Computed values

HSE06 ΔSCF on r2SCAN geometries run on hexagonal La2O3, nitrogen-silicon pair (N_O–Si_La), charge -2, on the O site with 6 La at 2.73 Å, atom: O with 1 Si at 1.76 Å and 3 La at 2.51 to 2.71 Å, 1.8 Å from the defect (remark: such values missed their lab check) finished: ΔEB(O 1s) relative to the same site in the perfect lattice = 0.25 eV, O 1s core-level binding energy shift relative to the average over O sites in the perfect crystal = 0.38 eV
DD-PBE0 on HSE06 geometries run on InGaZnO4 in P2/m, Zn on Ga's site next to a vacancy of O, Ga and Zn ordered in rows, charge 0, spin 1/2, on the O site with 2 Ga and 2 Zn at a mean 1.99 Å, about Cs symmetry, nucleus: In with 6 O at 2.15 to 2.23 Å, 3.56 Å from the atom with the most spin, mean of 2 alike (remark: this charge is never the stable one) finished: quadrupolar coupling constant CQ of ¹¹⁵In = 185 MHz, net spin within the atom's Voronoi cell = 0.003 electrons
r2SCAN + Kubo-Greenwood on PBEsol geometries run on Ta in Im-3m, randomly distributed F interstitials, c = 3.0/100 per lattice site, no phonons, direction-averaged (remark: not checked against measurements) finished: electrical resistivity in the T → 0 limit = 16.9 μΩ-cm, ρ_res/c (c = defect concentration) = 5.6 μΩ cm per % of sites
RPBE ΔSCF on r2SCAN+rVV10 geometries run on clean Ir(111) surface, surface Ir atom (bonded to 9 Ir, and to Cl of the adsorbate; level with the adsorbate-free surface's top heavy atom; one of 6 alike) beside the adsorbed product of the step MoCl4* → MoCl3* + Cl* (earlier: MoCl5 dissociates at its bond to Cl), surface coverage 0.98 nm⁻² (remark: its lab check passed, but had no case like this; the product may have lower forms) finished: Ir 4f7/2 core-level binding energy (CLBE, Fermi-level reference, aligned to one measured peak) = 60.50 eV, Ir 4f7/2 CLS relative to the substrate component = -0.31 eV
RPBE at r2SCAN's lattice run on HfO2 in Pca2_1, nitrogen-silicon pair (N_O–Si_Hf), defect charge +3, O site with CN = 3, C1 point symmetry finished: interatomic distance d_N–O from the defect N, averaged over 2 adjacent O atoms = 1.475 Å, interatomic distance d_Si–O from the defect Si, averaged over 2 adjacent O atoms = 1.724 Å
PW6B95-D3(BJ)//ωB97X-D3(BJ) run on gas-phase reaction CoCp(CO)2 + Si(OCH3)(OSiH3)3 → Co(CH3O)(CO)2 + Si(OSiH3)3(cyclo[CHCHCHCHCH]), second reactant: a molecular model of a methoxy group; surface modeled: silica (remark: not checked against measurements) finished: TS enthalpy at 298 K relative to separated reactants (singlet pathway, step 1 of 2) = 179.2 kJ/mol
r2SCAN run on amorphous Ga-Zn-O with Ga:Zn = 1:1, Ga atom (bonded to 4 O; 3.69 Å from the defect) at an O vacancy holding one H (charge +1; as H on metal; the missing O was bonded to 2 Ga and 1 Zn; nearest metals Ga at 1.8 Å, Zn at 2.0 Å, Ga at 2.8 Å, Ga at 3.5 Å and Ga at 3.6 Å) (remark: not checked against measurements; a learned potential made the glass; without the cell's charged background, about 0.2 eV higher per unit of positive charge; with the core hole its sign may differ) finished: initial-state Ga 1s core-level shift (CLS) from the mean Ga binding energy in the defect-free film = -0.12 eV, initial-state Ga 1s core-level binding energy shift relative to the same atom in the defect-free structure = 0.12 eV
r2SCAN run on amorphous InGaZnO_x (In/Ga/Zn molar ratio 2/1/2), O atom (bonded to 2 In and 2 Ga; 2.47 Å from the defect) at an O vacancy with one H 3.5 Å away (charge -1; as H on metal; the missing O was bonded to 2 In and 1 Zn; the metals nearest to the vacant site are In at 1.6 Å, Zn at 1.7 Å, Zn at 1.8 Å, In at 3.6 Å and Zn at 4.0 Å) (remark: not checked against measurements; a learned potential made the glass; metals trap two of the electrons, and in HSE06 such forms are almost never as stable as charge +1; without the cell's charged background, about 0.2 eV higher per unit of positive charge; with the core hole its sign may differ) finished: initial-state O 1s core-level shift (CLS) from the mean O binding energy in the defect-free film = 0.63 eV, initial-state O 1s core-level binding energy shift relative to the same atom in the defect-free structure = -0.16 eV